Formula & Space group & System & Theory & Formation energy [eV/atom] & experiment \\
\hline
orthorhombic Zr₂Ga₃Sb & #51 & - & r²SCAN & -0.54 & - \\
triclinic Th₃WN₆ & #1 & - & r²SCAN & -1.38 & - \\
monoclinic CdI & #12 & - & r2SCAN+D4 & -0.49 & - \\
BaB4O7 & P21212 & - & r²SCAN & -2.79 & - \\
orthorhombic plumbous chloride & - & - & r2SCAN+rVV10 & -1.45 & formation enthalpy = -359.4 kJ/mol (298 K) \\
cubic BaI₂ (barium diiodide) & #225 & - & r²SCAN & -2.08 & BaI2 (Pnma): formation enthalpy = -602 kJ/mol (298 K) \\
LaCo2B2C & I4/mmm & no spin & r²SCAN & -0.27 & - \\
GaSbO4 & P-421m & - & r2SCAN+rVV10 & -1.87 & - \\